Task: estimate the r2SCAN+rVV10 result for Li₂HgZn in F4̄3m.
Answer: plasma frequency anisotropy ω_p,mid/ω_p,max along the principal axes 1